Calculated properties

compound  space group  functional  remark  bulk modulus divided by modulus of rigidity  compressional wave velocity [km s⁻¹]  shear sound velocity [km s⁻¹]  Debye-averaged speed of sound [km s⁻¹]  Debye temperature T_D [K]  κ_ph,min [W m-1 K-1]
calcium manganese oxide Ca2Mn9O13  P-1, triclinic  r²SCAN+U  metallic, and in good metals electrons carry most of the heat  2.39  6.45  3.34  3.74  498  1.5
Hf2ZnGa intermetallic  Amm2, orthorhombic  r2SCAN  metallic, and in good metals electrons carry most of the heat  1.76  4.49  2.55  2.84  321  0.77
Ca5 Sb1 Si2  I4/mcm, tetragonal  r2SCAN  metallic, and in good metals electrons carry most of the heat  1.28  5.63  3.48  3.84  377  0.76
HfNb4Ir5 intermetallic  P4/mmm, tetragonal  r2SCAN  metallic, and in good metals electrons carry most of the heat  2.63  5.05  2.54  2.85  336  0.88
strontium indium selenide SrInSe2  P4/mmm, tetragonal  r²SCAN+rVV10  metallic, and in good metals electrons carry most of the heat  2.37  3.84  2.00  2.24  220  0.47
La2Cu4Ga3Ge  P-4m2  r2SCAN  metallic, and in good metals electrons carry most of the heat  2.27  4.50  2.37  2.65  300  0.74
HfTiMnRh intermetallic  P4mm, tetragonal  r2SCAN  metallic, and in good metals electrons carry most of the heat  2.17  5.43  2.90  3.24  391  1.0
nickel platinum selenide NiPtSe4  P2/m, monoclinic  r²SCAN+rVV10  metallic, and in good metals electrons carry most of the heat  1.88  3.45  1.92  2.14  237  0.56
Pt4 Sb1 Si3 Sr2  P-4m2, tetragonal  r2SCAN  metallic, and in good metals electrons carry most of the heat  3.27  4.15  1.93  2.18  240  0.61
terbium rhenium boride TbReB4  Pbam, orthorhombic  r2SCAN  metallic, and in good metals electrons carry most of the heat  1.17  7.05  4.46  4.90  669  1.9
C15H9BF2O3  P-1, triclinic  r²SCAN+rVV10  -  2.27  3.57  1.88  2.10  293  0.90
platinum trifluoride  R-3, rhombohedral  r2SCAN  -  2.45  2.91  1.49  1.67  210  0.58
MgPtGa intermetallic  P-62m, hexagonal  r2SCAN  metallic, and in good metals electrons carry most of the heat  4.26  3.96  1.67  1.89  220  0.62
Ba2PtZn2 intermetallic  C2/m, monoclinic  r2SCAN  metallic, and in good metals electrons carry most of the heat  2.37  2.71  1.41  1.57  151  0.32
C2 Cu1 N1 Zr4  R-3m, rhombohedral  r2SCAN  metallic, and in good metals electrons carry most of the heat  1.63  6.97  4.05  4.50  553  1.4
barium strontium lanthanum telluride Ba3SrLa2Te6  C2/m, monoclinic  r²SCAN+rVV10  metallic, and in good metals electrons carry most of the heat  1.82  3.59  2.03  2.25  199  0.37
Ta6RhPt intermetallic  Pm-3, cubic  r2SCAN  metallic, and in good metals electrons carry most of the heat  2.10  4.83  2.61  2.91  336  0.84
titanium iron palladium antimonide Ti2FePdSb2  I-42d, tetragonal  r2SCAN  -  1.72  4.98  2.85  3.17  358  0.86
Pb(OH)Br  Pnma  r2SCAN  -  2.53  2.65  1.35  1.51  168  0.41
SrPt3Al9  R32  r2SCAN  metallic, and in good metals electrons carry most of the heat  1.59  5.67  3.31  3.67  417  0.99
FeIr3  Pmmm  r2SCAN  metallic, and in good metals electrons carry most of the heat  1.97  5.19  2.86  3.18  395  1.1
Bi4 Ca12 N3 P1  Im-3m, cubic  r²SCAN+rVV10  -  1.20  4.99  3.14  3.45  352  0.74
ordered HfGa1.5Al0.5  Cmmm, orthorhombic  r2SCAN  metallic, and in good metals electrons carry most of the heat  1.60  4.71  2.75  3.05  352  0.85
Ni5Ga2Al intermetallic  Cmmm, orthorhombic  r2SCAN  metallic, and in good metals electrons carry most of the heat  2.37  5.94  3.09  3.46  457  1.3